Computed values

* (10-10) hexagonal molybdenum iron silicide Mo2Fe3Si surface [No. 194]: r2SCAN surface energy 2.90 J/m2